Relaxed structures from a DFT study of these cases:
- the reaction Ga* + F* + NH3(g) → Ga(NH2)* + HF(g) at a top Ga atom (originally bonded to 3 F and 2 O) on fluorinated β-Ga2O3(010), with 11.6 F per nm²
- the reaction Ga(NH2)* + 2 F* → Ga vacancy + GaF2(NH2)(g) at a top Ga atom (originally bonded to 3 F and 2 O) on fluorinated β-Ga2O3(010), with 11.6 F per nm²
- the reaction Ga* + 3 F* → Ga vacancy + GaF3(g) at a top Ga atom (originally bonded to 3 F and 2 O) on fluorinated β-Ga2O3(010), with 11.6 F per nm²
- the reaction Ga* + 3 F* + NH3(g) → Ga vacancy + GaF2(NH2)(g) + HF(g) at a top Ga atom (originally bonded to 3 F and 2 O) on fluorinated β-Ga2O3(010), with 11.6 F per nm²
- the vacancy left by removing a top Ga atom (originally bonded to 3 F and 2 O) and 3 F on fluorinated β-Ga2O3(010), with 11.6 F per nm²
- a top Ga atom (originally bonded to 3 F and 2 O) carrying 1 NH2 (the surface has 1 F fewer) on fluorinated β-Ga2O3(010), with 11.6 F per nm²

They can include metastable forms and reference structures, such as a clean host or a free molecule. Learned potentials proposed many of the starting structures, and made any amorphous part.

A slab (31 F, 48 Ga, 2 H, 1 N and 56 O atoms), relaxed in r2SCAN+rVV10 with the first 48 atoms held:
138
Lattice="11.595 0 0 -2.9132 11.8541 0 0 0 30" pbc="T T F"
F 0.421 1.846 6.002
F 6.207 1.847 6.006
F 2.45 10.017 6.001
F 8.243 10.016 6
F 1.438 5.93 6.186
F 7.235 5.929 6.186
F 4.337 5.929 6.371
F 10.134 5.93 6.371
Ga 0.072 5.023 7.224
Ga 5.868 5.022 7.224
Ga 2.802 6.839 7.224
Ga 8.6 6.838 7.224
F 1.545 0.019 7.572
F 7.342 0.02 7.572
Ga 1.18 1.976 7.566
Ga 6.975 1.976 7.567
O 1.456 3.825 7.609
F 4.438 3.794 7.647
O 7.253 3.825 7.608
F 10.237 3.793 7.646
O 1.418 8.035 7.608
O 7.216 8.034 7.609
F -1.565 8.067 7.646
F 4.232 8.066 7.645
Ga 1.692 9.885 7.566
Ga 7.489 9.884 7.566
F 1.327 11.842 7.574
F 7.126 11.844 7.573
O 0.003 5.939 8.832
O 2.871 5.923 8.832
O 5.801 5.938 8.832
O 8.669 5.922 8.832
O 2.711 2.022 8.922
O 8.508 2.022 8.923
Ga 2.882 4.02 8.894
Ga 8.68 4.019 8.893
Ga -0.009 7.841 8.893
Ga 5.79 7.84 8.894
O 0.161 9.838 8.921
O 5.959 9.839 8.92
Ga 4.268 1.071 9.055
Ga 10.066 1.071 9.054
O 0.104 1.823 9.086
O 5.9 1.823 9.087
O 2.77 10.037 9.085
O 8.567 10.038 9.085
Ga -1.396 10.79 9.053
Ga 4.402 10.79 9.053
Ga -0.034 4.849 10.321
Ga 5.762 4.852 10.324
Ga 2.908 7.012 10.322
Ga 8.707 7.008 10.324
O 4.158 3.97 10.376
O 9.954 3.971 10.374
O -1.285 7.891 10.375
O 4.515 7.89 10.374
O 1.538 3.85 10.466
O 7.334 3.849 10.473
O 1.336 8.012 10.466
O 7.135 8.012 10.472
O 4.266 0.064 10.591
O 10.062 0.06 10.588
Ga 1.343 1.856 10.557
Ga 7.136 1.858 10.566
Ga 1.532 10.005 10.558
Ga 7.334 10.003 10.566
O -1.392 11.796 10.59
O 4.408 11.8 10.587
Ga 2.983 4.075 11.892
Ga 8.781 4.074 11.891
O 0.058 5.874 11.861
O 5.865 5.873 11.868
O 2.816 5.987 11.861
O 8.605 5.989 11.869
Ga -0.109 7.786 11.89
Ga 5.688 7.787 11.891
O 2.787 2.086 11.98
O 8.583 2.088 11.988
O 0.088 9.774 11.98
O 5.887 9.773 11.987
Ga 4.358 1.084 12.138
Ga 10.154 1.083 12.13
O 0.163 1.965 12.067
O 5.964 1.963 12.088
O 2.712 9.895 12.067
O 8.506 9.897 12.088
Ga -1.483 10.778 12.137
Ga 4.316 10.779 12.129
O 4.221 4.105 13.379
O 10.011 4.122 13.37
Ga 0.05 4.869 13.397
Ga 5.85 4.865 13.403
Ga 2.826 6.991 13.398
Ga 8.622 6.996 13.404
O 4.46 7.738 13.371
O -1.345 7.756 13.379
Ga 1.424 1.918 13.548
O 1.61 3.925 13.513
O 7.398 3.904 13.548
O 1.267 7.936 13.515
O 7.073 7.957 13.549
Ga 1.45 9.943 13.547
O 1.455 0.013 13.624
O 7.263 0.006 13.622
O 10.12 0.001 13.622
Ga 7.229 1.906 13.572
Ga 7.241 9.956 13.572
O 1.42 11.848 13.624
O 2.827 2.102 14.839
F 5.652 2.093 14.845
F -0.126 2.171 14.775
F 3.003 9.69 14.777
O 0.049 9.759 14.839
F 8.819 9.769 14.847
O 8.655 2.109 14.852
Ga 3.123 3.945 14.879
Ga 8.934 3.955 14.886
F 0.084 5.946 14.882
F 2.792 5.913 14.883
F 5.887 5.942 14.889
F 8.585 5.919 14.889
Ga -0.243 7.914 14.879
Ga 5.538 7.906 14.886
O 5.816 9.752 14.852
Ga 10.041 0.919 15.235
Ga 4.428 10.942 15.234
Ga -1.341 10.984 15.249
Ga 4.218 0.876 15.25
F 11.505 0.076 16.112
F 2.957 11.788 16.109
F 8.688 0.003 16.277
N 2.892 0.004 16.459
F 3.794 4.053 16.49
F 9.683 4.086 16.458
F -0.913 7.806 16.49
F 4.79 7.774 16.458
H 2.49 0.727 17.052
H 0.377 11.138 17.057

A slab (31 F, 48 Ga, 2 H, 1 N and 56 O atoms), relaxed in r2SCAN+rVV10 with the first 48 atoms held:
138
Lattice="11.595 0 0 -2.9132 11.8541 0 0 0 30" pbc="T T F"
F 0.421 1.846 6.002
F 6.207 1.847 6.006
F 2.45 10.017 6.001
F 8.243 10.016 6
F 1.438 5.93 6.186
F 7.235 5.929 6.186
F 4.337 5.929 6.371
F 10.134 5.93 6.371
Ga 0.072 5.023 7.224
Ga 5.868 5.022 7.224
Ga 2.802 6.839 7.224
Ga 8.6 6.838 7.224
F 1.545 0.019 7.572
F 7.342 0.02 7.572
Ga 1.18 1.976 7.566
Ga 6.975 1.976 7.567
O 1.456 3.825 7.609
F 4.438 3.794 7.647
O 7.253 3.825 7.608
F 10.237 3.793 7.646
O 1.418 8.035 7.608
O 7.216 8.034 7.609
F -1.565 8.067 7.646
F 4.232 8.066 7.645
Ga 1.692 9.885 7.566
Ga 7.489 9.884 7.566
F 1.327 11.842 7.574
F 7.126 11.844 7.573
O 0.003 5.939 8.832
O 2.871 5.923 8.832
O 5.801 5.938 8.832
O 8.669 5.922 8.832
O 2.711 2.022 8.922
O 8.508 2.022 8.923
Ga 2.882 4.02 8.894
Ga 8.68 4.019 8.893
Ga -0.009 7.841 8.893
Ga 5.79 7.84 8.894
O 0.161 9.838 8.921
O 5.959 9.839 8.92
Ga 4.268 1.071 9.055
Ga 10.066 1.071 9.054
O 0.104 1.823 9.086
O 5.9 1.823 9.087
O 2.77 10.037 9.085
O 8.567 10.038 9.085
Ga -1.396 10.79 9.053
Ga 4.402 10.79 9.053
Ga -0.043 4.849 10.316
Ga 5.762 4.843 10.313
Ga 2.914 7.014 10.321
Ga 8.71 7.002 10.326
O 4.156 3.964 10.374
O 9.952 3.964 10.371
O -1.286 7.896 10.372
O 4.519 7.894 10.376
O 7.32 3.83 10.483
O 1.536 3.855 10.461
O 1.344 8.019 10.472
O 7.137 8.007 10.466
O 4.258 0.062 10.586
O 10.062 0.054 10.582
Ga 7.131 1.843 10.603
Ga 1.337 1.861 10.551
Ga 1.543 10.005 10.569
Ga 7.333 10 10.559
O -1.391 11.806 10.582
O 4.401 11.788 10.606
O 0.059 5.895 11.838
Ga 8.776 4.034 11.893
Ga 2.975 4.085 11.879
O 5.854 5.864 11.855
O 2.827 6.001 11.872
O 8.603 5.956 11.854
Ga -0.109 7.808 11.887
Ga 5.703 7.786 11.888
O 2.774 2.091 11.982
O 8.576 2.077 11.99
O 0.094 9.784 11.987
O 5.897 9.776 11.997
Ga 4.34 1.074 12.124
Ga 10.132 1.075 12.124
O 0.141 1.976 12.055
O 2.705 9.931 12.091
O 8.526 9.881 12.061
Ga -1.477 10.785 12.122
O 5.967 1.913 12.157
Ga 4.326 10.79 12.175
O 4.235 4.054 13.365
O 10.011 4.123 13.367
Ga 0.03 4.911 13.377
Ga 5.855 4.852 13.374
Ga 2.822 7.039 13.392
Ga 8.631 6.962 13.387
O -1.34 7.731 13.368
O 4.469 7.745 13.37
Ga 1.385 1.938 13.516
O 1.594 3.971 13.466
O 7.078 7.912 13.494
O 1.258 7.958 13.532
Ga 7.277 9.928 13.548
O 1.484 0.03 13.602
O 7.381 3.87 13.584
Ga 1.463 9.974 13.594
O 7.273 11.839 13.609
O 4.293 0.035 13.65
Ga 7.148 1.856 13.73
O 4.408 11.804 13.715
F -0.115 2.196 14.801
Ga 3.071 4.025 14.833
F 2.987 9.733 14.77
F 8.815 9.715 14.787
O 0.015 9.759 14.849
O 8.705 2.085 14.859
O 2.69 2.201 14.869
Ga 8.943 3.934 14.886
F 0.096 5.945 14.887
F 2.784 5.938 14.885
F 5.896 5.912 14.878
F 8.583 5.906 14.88
Ga 5.573 7.849 14.875
Ga -0.266 7.913 14.884
O 5.927 9.673 14.877
Ga 10.135 0.921 15.21
Ga 4.084 1.06 15.181
Ga -1.353 10.954 15.209
N 5.785 1.926 15.334
Ga 4.596 10.833 15.324
H 5.604 2.862 15.709
F 0.169 0.042 16.068
H 6.296 1.429 16.071
F 2.968 0.026 16.261
F 4.086 4.059 16.282
F 6.138 11.791 16.303
F 4.743 7.749 16.409
F 9.649 4.105 16.472
F -1.01 7.771 16.453
F 3.548 11.478 16.586

A molecule (2 F, 1 Ga, 2 H and 1 N atoms), relaxed in r2SCAN+rVV10:
6
pbc="F F F"
Ga -0.15 -0.459 -0.567
F 0.664 -0.363 -2.092
F -1.36 -1.694 -0.481
N 0.328 0.523 0.843
H -0.32 0.616 1.61
H 0.839 1.377 0.687
